Compound & Symmetry & System & Functional & Remark & Result \\
\hline
aqueous-phase reaction of HF plus HCl with the low-k SiCOH model cluster Si(CH3)2(OH)–OSi(OH)3 that breaks the Si–O bond & - & associative mechanism, 3 additional explicit waters, preformed etchant complex at 1 mol/L & PBE0-D3(BJ)/SMD//B3LYP-D4 & this method missed its lab check & Gibbs energy barrier at 25 °C (largest rise from the reactants or any minimum reached first) 61.6 kJ/mol; log10 of the Eyring rate per bond in s⁻¹ (25 °C, 1 mol/L of preassociated etchant) 2.0 \\
Cu & Fm-3m & Ni-C pair (Ni on Cu's site and interstitial C), 108-site supercell, 3.13 Å apart, sharing 3 host neighbours, C beside 6 Cu & DFT-r2SCAN & - & magnetic moment of Ni 0.00 μB; magnetic moment of C 0.00 μB \\
α-quartz SiO2(10-10), vicinal silanol coverage 7.6 nm⁻² & - & reaction O-H* + WF6 → O-WF5* + HF (first ligand exchange), 1.31 nm² surface cell & transition-state theory on rev-vdW-DF2//r2SCAN+rVV10 & r2SCAN+rVV10 missed its lab check on barriers & log10 of the rate constant of crossing the barrier in s⁻¹ (from the adsorbed state, 300 °C) 5.7; log10 of the rate constant of crossing the barrier in s⁻¹ (from the adsorbed state, 400 °C) 6.4 \\
β-Ga2O3 & C2/m & Re on Ga's site, charge +3, spin 1/2, on the Ga site with 6 O at a mean 2.00 Å, about Cs symmetry, nucleus: O with 1 Re at 1.88 Å and 2 Ga at 1.92 to 2.13 Å, 1.88 Å from the atom with the most spin, mean of 2 alike & DFT-HSE06 & - & isotropic ¹⁷O hyperfine coupling a -0.70 MHz; axial ¹⁷O hyperfine coupling b (A∥ = a + 2b) -12.4 MHz; quadrupole coupling eQVzz/h of ¹⁷O -2.30 MHz; field-gradient asymmetry η 0.21; net spin on the atom (in its Voronoi cell) 0.062 electrons; net p spin on the atom (in its PAW sphere) 0.030 electrons \\
Co(CO)4* → Co(CO)3* + CO* on N(CH3)2-precovered (2.6 nm⁻²) Co/Si-terminated CoSi(100) & - & surface cell area 1.17 nm² & harmonic transition-state theory on RPBE//rev-vdW-DF2 & the barrier may be too high, as the path starts above the reactants' lowest state; the saddle is mainly another motion than the bond's breaking; may be too fast, as any rise to the separated fragments isn't counted & log10 of the reaction probability per collision from the gas (300 °C, if the layer doesn't block it) -5.1 \\
β-Si3N4 & P63/m & Mg on Si's site next to Si on N's site, in its lowest form at each charge & DFT-HSE06 & not checked against measurements & lowest principal value of the elastic dipole (positive if it expands the crystal) (charge +3, Fermi level at the valence band top) -13.2 eV; middle principal value of the elastic dipole (positive if it expands the crystal) (charge +3, Fermi level at the valence band top) 1.0 eV; highest principal value of the elastic dipole (positive if it expands the crystal) (charge +3, Fermi level at the valence band top) 15.9 eV \\
AB-type thermal ALD of Ru on Ru(0001) (A = [RuCl2(CO)3]2, B = Zn(C2H5)2) & - & doses: 10 Pa for 2 s then 100 Pa for 10 s, with 5 s purges & a mean-field microkinetic model on RPBE//rev-vdW-DF2 (worse than guessing on published processes) & this model missed its lab check; the model has no sink for the precursor's carbon, so any that stays limits growth; self-limited growth, with solid C favoured & net Ru growth per cycle (100 °C) 11 atoms/nm²; net Ru growth per cycle (200 °C) 10 atoms/nm²; net Ru growth per cycle (300 °C) 1.1 atoms/nm² \\
amorphous In-Ga-Zn oxide (In:Ga:Zn = 4:1:1) & - & O atom (neighbours In at 2.14 Å (which has 5 O), In at 2.20 Å (6 O), In at 2.26 Å (6 O), In at 2.27 Å (5 O); 3.6 Å from the defect) at an O vacancy (charge +2; the missing O was bonded to 3 In; nearest metals In at 2.3 Å, In at 2.4 Å, In at 2.8 Å, In at 3.6 Å and In at 3.6 Å), 1 eV broadening, energy scale calibrated to ZnO's measured peak & r2SCAN with half a core hole & such values missed their lab check; a learned potential made the glass; includes a lasting rearrangement of the glass & onset of the O K-edge absorption (where the cross-section reaches 0.25 Mb) 531.18 eV; centroid of the O K-edge absorption (over 528 to 548 eV) 538.01 eV; peak energy of the O K-edge absorption (1st of 2 peaks) 532.8 eV; peak energy of the O K-edge absorption (2nd of 2 peaks) 537.5 eV \\
oxygen vacancy near the a-ZrO2/a-Al2O3 interface & - & 5.4 Å into the amorphous ZrO2 from interface 1, total charge 0, reaction: the O vacancy + H2 → 2 H on its cations & RPBE & one path at one site in one model; the H2 is bound to the site; a doubtful saddle; no saddle lies above both ends; more than one step, with one saddle converged; not checked against measurements & reverse barrier 1.43 eV \\
low-density amorphous InGaZnO4 (5.53 g/cm³) & - & Ga atom (bonded to 4 O; 3.09 Å from the defect) at an O vacancy holding two H (charge 0; as two H on metals; the missing O was bonded to 3 In and 1 Ga; nearest metals Ga at 1.9 Å, In at 2.3 Å, In at 2.4 Å, In at 2.8 Å and Zn at 3.3 Å) & HSE06 on r2SCAN geometries & such values missed their lab check; a learned potential made the glass; includes a lasting rearrangement of the glass & quadrupole coupling C_Q of ⁷¹Ga 25.7 MHz \\
acid hydrolysis of the Sc–O bond in the Sc2O3 cluster model ScCl2(H2O)-OSc(OH)2(H2O) by aqueous H3O⁺ & - & reactants plus 3 explicit H2O, etchant conc. 1 M, hydrolysis route & ωB97M-V/SMD//B3LYP-D4 & this method missed its lab check; includes the metal's uptake of water; the metal may hold too few waters; forms with a further bridge, which can be much lower, were left out & electronic energy of the reactant complex relative to the separated reactants -220.2 kJ/mol; electronic energy of the transition state relative to the separated reactants (Sc-O breaks) -166.0 kJ/mol; electronic energy of the product complex relative to the separated reactants -169.2 kJ/mol \\
hydroxylated hexagonal La2O3(0001) (10.0 OH/nm²) & - & Hf atom (bonded to 4 Cl, and to 2 O of the surface) of intact adsorbed HfCl4, surface coverage 0.83 nm⁻² & r2SCAN ΔSCF on r2SCAN+rVV10 geometries & not checked against measurements; one of several forms of this termination; the surface is metastable, as it has a lower form; a bond of the surface opens; less sure for a transition metal in a compound & initial-state part of the Hf 4f7/2 shift (relative to Hf bonded to 4 Cl in gaseous HfCl4) -2.77 eV \\